First-principles data

* monoclinic C$_{12}$H$_{8}$CuN$_{8}$NiO$_{4}$ (C2/c): r²SCAN+rVV10 C$_{46}$ -6.3 GPa
* rhombohedral Hf$_{2}$Mn$_{3}$Co (R-3m): r2SCAN C$_{11}$ 238 GPa, C$_{12}$ 62.8 GPa, C$_{13}$ 58.0 GPa, C$_{33}$ 250 GPa, C$_{44}$ 86.3 GPa, C$_{14}$ 14.9 GPa
* monoclinic Sn$_{2}$P$_{2}$Se$_{6}$ (tin selenohypodiphosphate) (Pc): r²SCAN+rVV10 C$_{46}$ -1.2 GPa
* monoclinic K$_{4}$UO$_{2}$(CO$_{3}$)$_{3}$ (C2/c): r2SCAN C$_{11}$ 45.3 GPa, C$_{12}$ 23.7 GPa, C$_{13}$ 24.8 GPa, C$_{22}$ 65.7 GPa, C$_{23}$ 21.7 GPa, C$_{33}$ 49.8 GPa
* triclinic AgTi$_{2}$Te$_{4}$ (P-1): r²SCAN+rVV10 C$_{44}$ 23.6 GPa, C$_{55}$ 15.3 GPa, C$_{66}$ 31.6 GPa, C$_{14}$ 2.6 GPa, C$_{15}$ -2.4 GPa, C$_{16}$ 2.5 GPa
* orthorhombic ScIrSi (Pnma): r2SCAN C$_{44}$ 121 GPa, C$_{55}$ 110 GPa, C$_{66}$ 108 GPa
* triclinic In$_{2}$SnSe$_{5}$ (P1): r²SCAN+rVV10 C$_{11}$ 53.5 GPa, C$_{12}$ 9.5 GPa, C$_{13}$ 17.1 GPa, C$_{22}$ 20.1 GPa, C$_{23}$ 12.7 GPa, C$_{33}$ 43.5 GPa
* orthorhombic Ca$_{2}$NiCu$_{2}$ (Immm): r2SCAN C$_{11}$ 118 GPa, C$_{12}$ 60.6 GPa, C$_{13}$ 35.8 GPa, C$_{22}$ 101 GPa, C$_{23}$ 34.9 GPa, C$_{33}$ 85.0 GPa
* Ta5B2As (I4/mcm): r2SCAN C$_{11}$ 488 GPa, C$_{12}$ 135 GPa, C$_{13}$ 154 GPa, C$_{33}$ 434 GPa, C$_{44}$ 188 GPa, C$_{66}$ 148 GPa
* orthorhombic Co$_{2}$S$_{3}$ (cobalt sesquisulfide) (Pbcn): r2SCAN C$_{44}$ 131 GPa, C$_{55}$ 81.7 GPa, C$_{66}$ 99.8 GPa
* LaAgGa (Imm2): r2SCAN C$_{44}$ 24.1 GPa, C$_{55}$ 44.5 GPa, C$_{66}$ 17.5 GPa
* cubic VZn$_{6}$ (Fm-3m): r2SCAN C$_{11}$ 124 GPa, C$_{12}$ 74.3 GPa, C$_{44}$ 61.1 GPa